Simulation summary

Within optPBE-vdW, Al substituting for Mn in Mg2MnO3 (space group Immm) (1 in 6) (remark: doubtful: the moment doesn't fit the electron count, so bands are partly filled on this k-mesh) is found to have a total spin magnetic moment of the cell of 4.192 μ_B and a highest spin magnetic moment among all atomic sites of 4.300 μ_B.
Within PBEsol, a neutral vacancy on the oxygen sublattice (next to 2 Zr) in Ba3Zr2TiO9 (space group P-3m1, No. 164) (30-atom cell) (remark: doubtful) is found to have a total spin magnetic moment of the cell of 0.188 μ_B and a highest spin magnetic moment among all atomic sites of 0.013 μ_B.
Within HSEsol, substitutional chromium on the niobium site in NbCo2 (space group Fd-3m, No. 227) (1 in 8) (remark: doubtful) is found to have a total spin magnetic moment of the cell of 38.45 μ_B.
A neutral Zn vacancy in ZnN2O6 (space group Pa-3) (36-atom cell) was studied in PBEsol, where its total spin magnetic moment of the cell equals 2.001 μ_B and its highest spin magnetic moment among all atomic sites equals 0.103 μ_B.